Simulation summary

Task: estimate the r2SCAN result for LaCoSb3 (Pbcm).
Answer: density of states at the Fermi energy including spin-orbit interaction 0.41 per eV per atom